{"formula": "gas-phase dissociative electron attachment e⁻ + MoMe → Mo⁻ + CH3", "xc": "PBE0-D3(BJ)//ωB97X-D3(BJ)", "remark": "not checked against measurements", "thermochemical onset at 0 K [eV]": 1.70}
{"formula": "the gas-phase ion-pair formation e⁻ + WCp2H → WCpH⁺ + Cp⁻ + e⁻", "xc": "B2GP-PLYP-D3(BJ)//ωB97X-D3(BJ)", "remark": "not checked against measurements", "thermochemical onset at 0 K [eV]": 10.15}
{"formula": "the gas-phase dissociative ionization e⁻ + HfCl3(NEtMe) → HfCl3 + NEtMe⁺ (rearranged) + 2 e⁻", "xc": "ωB97M-V//ωB97X-D3(BJ)", "remark": "not checked against measurements", "thermochemical onset at 0 K [eV]": 9.41}
{"formula": "XeF⁺ formation from gas-phase XeF2 (e⁻ + XeF2 → XeF⁺ + F + 2e⁻)", "xc": "CCSD(T)//ωB97X-D3(BJ)", "remark": "not checked against measurements", "thermochemical onset at 0 K [eV]": 12.79}
{"formula": "gas-phase dissociative electron attachment e⁻ + AgCl(CNMe) → AgCl + CNMe⁻ (as loosely held pieces)", "case": "CNMe: methyl isocyanide", "xc": "PBE0-D3(BJ)//ωB97X-D3(BJ)", "remark": "not checked against measurements", "thermochemical onset at 0 K [eV]": 2.02}
{"formula": "the gas-phase dissociative electron attachment e⁻ + Rh(MeCp) → Rh + MeCp⁻", "xc": "B2GP-PLYP-D3(BJ)//ωB97X-D3(BJ)", "remark": "not checked against measurements; a ground state's spin is unsure; an atom's spin-orbit lowering may be too small", "thermochemical onset at 0 K [eV]": 1.49}
{"formula": "gas-phase electron-impact dissociative ionization GeCl4(NH3) + e⁻ → NH3⁺ + GeCl4 + 2e⁻", "xc": "r²SCAN-D4//ωB97X-D3(BJ)", "remark": "not checked against measurements", "thermochemical onset at 0 K [eV]": 10.10}
{"formula": "electron-induced heterolytic cleavage CF3CH2 → CF3CH⁺ + H⁻ with isomerization of the cation in the gas phase", "case": "parent molecule: 2,2,2-trifluoroethyl radical", "xc": "PBE0-D3(BJ)//ωB97X-D3(BJ)", "remark": "not checked against measurements", "thermochemical onset at 0 K [eV]": 11.67}
{"formula": "ZnI⁺ formation from gas-phase ZnHI (e⁻ + ZnHI → ZnI⁺ + H + 2e⁻)", "xc": "PBE0-D3(BJ)//ωB97X-D3(BJ)", "remark": "not checked against measurements", "thermochemical onset at 0 K [eV]": 11.44}
{"formula": "dissociative (e,2e) reaction of gas-phase Si(O)H2 leading to neutral Si(O)H and the H⁺ ion", "xc": "r²SCAN-D4//ωB97X-D3(BJ)", "remark": "not checked against measurements", "thermochemical onset at 0 K [eV]": 16.93}
{"formula": "dissociative (e,2e) reaction of gas-phase PFCl2 leading to neutral PCl2 and the F⁺ ion", "xc": "PBE0-D3(BJ)//ωB97X-D3(BJ)", "remark": "not checked against measurements", "thermochemical onset at 0 K [eV]": 22.25}
{"formula": "the gas-phase dissociative ionization e⁻ + Me2SO → CH3SO + CH3⁺ + 2 e⁻", "case": "parent molecule: dimethyl sulfoxide", "xc": "PBE0-D3(BJ)//ωB97X-D3(BJ)", "remark": "not checked against measurements", "thermochemical onset at 0 K [eV]": 12.16}
{"formula": "the gas-phase dissociative ionization e⁻ + AlHEt → AlH + C2H5⁺ + 2 e⁻", "xc": "B2GP-PLYP-D3(BJ)//ωB97X-D3(BJ)", "remark": "not checked against measurements", "thermochemical onset at 0 K [eV]": 9.81}
{"formula": "gas-phase electron-impact dissociative ionization Al(SH)2 + e⁻ → SH⁺ + Al(SH) + 2e⁻", "xc": "CCSD(T)//ωB97X-D3(BJ)", "remark": "not checked against measurements", "thermochemical onset at 0 K [eV]": 12.59}
{"formula": "gas-phase dissociative attachment (e + YCl3(PH3) → Cl + YCl2(PH3)⁻, anion made up of weakly associated fragments)", "xc": "CCSD(T)//ωB97X-D3(BJ)", "remark": "not checked against measurements; a ground state's spin is unsure", "thermochemical onset at 0 K [eV]": 4.41}
{"formula": "gas-phase dissociative electron attachment e⁻ + ZnEt2(NH3) → ZnEt(NH3) + C2H5⁻", "xc": "B2GP-PLYP-D3(BJ)//ωB97X-D3(BJ)", "remark": "not checked against measurements", "thermochemical onset at 0 K [eV]": 3.17}
{"formula": "gas-phase negative ion formation via e⁻ + AsOI2 → AsOI⁻ + I", "xc": "CCSD(T)//ωB97X-D3(BJ)", "remark": "not checked against measurements", "thermochemical onset at 0 K [eV]": -1.62}
{"formula": "gas-phase dissociative ionization e⁻ + SbH2Ph → SbHPh⁺ + H + 2 e⁻", "xc": "ωB97M-V//ωB97X-D3(BJ)", "remark": "not checked against measurements", "thermochemical onset at 0 K [eV]": 10.15}
{"formula": "dissociative electron attachment to gas-phase SiF2Cl yielding F⁻ and SiFCl", "xc": "ωB97M-V//ωB97X-D3(BJ)", "remark": "not checked against measurements", "thermochemical onset at 0 K [eV]": 1.06}
{"formula": "reaction AlBr3(thf)(g) + e⁻ → AlBr3⁻(g) + THF(g)", "case": "thf: tetrahydrofuran", "xc": "r²SCAN-D4//ωB97X-D3(BJ)", "remark": "not checked against measurements", "thermochemical onset at 0 K [eV]": -0.12}
{"formula": "gas-phase dissociative electron attachment e⁻ + Ru(CO)3(CNMe) → Ru(CO)2(CNMe)⁻ + CO", "case": "CNMe: methyl isocyanide", "xc": "ωB97M-V//ωB97X-D3(BJ)", "remark": "not checked against measurements", "thermochemical onset at 0 K [eV]": 0.66}
{"formula": "gas-phase electron-impact dissociative ionization e + SbO2(OH) → SbO2⁺ + OH + 2e", "xc": "r²SCAN-D4//ωB97X-D3(BJ)", "remark": "not checked against measurements; a ground state's spin is unsure", "thermochemical onset at 0 K [eV]": 12.75}
{"formula": "dissociative electron attachment to gas-phase MoClBr yielding Br⁻ and MoCl", "xc": "CCSD(T)//ωB97X-D3(BJ)", "remark": "not checked against measurements", "thermochemical onset at 0 K [eV]": 0.05}
{"formula": "dissociative electron attachment to gas-phase C2HCl3 yielding H⁻ and CCl2CCl", "case": "parent molecule: trichloroethylene", "xc": "B2GP-PLYP-D3(BJ)//ωB97X-D3(BJ)", "remark": "not checked against measurements", "thermochemical onset at 0 K [eV]": 4.15}
{"formula": "gas-phase dissociative ionization e⁻ + Si(NMe2)4 → Si(NMe2)3 + NMe2⁺ + 2 e⁻", "xc": "ωB97M-V//ωB97X-D3(BJ)", "remark": "not checked against measurements; a ground state's spin is unsure; the ion is taken intact, though it has a lower isomer", "thermochemical onset at 0 K [eV]": 13.13}
{"formula": "gas-phase dissociative electron attachment e⁻ + AlMe2(SiCl3) → AlMe(SiCl3)⁻ + CH3", "xc": "PBE0-D3(BJ)//ωB97X-D3(BJ)", "remark": "not checked against measurements", "thermochemical onset at 0 K [eV]": 1.30}
{"formula": "gas-phase dissociative electron attachment e⁻ + Rh(MeCp)2 → Rh(MeCp) + MeCp⁻", "xc": "B2GP-PLYP-D3(BJ)//ωB97X-D3(BJ)", "remark": "not checked against measurements", "thermochemical onset at 0 K [eV]": 2.56}
{"formula": "gas-phase electron-impact dissociative ionization RuCl2(CO)2 + e⁻ → CO⁺ + RuCl2(CO) + 2e⁻", "xc": "ωB97M-V//ωB97X-D3(BJ)", "remark": "not checked against measurements", "thermochemical onset at 0 K [eV]": 15.60}
{"formula": "gas-phase dissociative electron attachment e⁻ + AlH(nBu) → AlH + nBu⁻", "xc": "CCSD(T)//ωB97X-D3(BJ)", "remark": "not checked against measurements", "thermochemical onset at 0 K [eV]": 1.73}
{"formula": "gas-phase dissociative ionization e⁻ + SiPhF3 → SiPhF2⁺ + F + 2 e⁻", "xc": "PBE0-D3(BJ)//ωB97X-D3(BJ)", "remark": "not checked against measurements", "thermochemical onset at 0 K [eV]": 13.85}
{"formula": "the gas-phase dissociative ionization e⁻ + Mo(O)MeCl → MoMeCl⁺ + O + 2 e⁻", "xc": "PBE0-D3(BJ)//ωB97X-D3(BJ)", "remark": "not checked against measurements", "thermochemical onset at 0 K [eV]": 14.45}
{"formula": "dissociative (e,2e) reaction of gas-phase AsF5 leading to neutral AsF4 and the F⁺ ion", "xc": "r²SCAN-D4//ωB97X-D3(BJ)", "remark": "not checked against measurements", "thermochemical onset at 0 K [eV]": 21.70}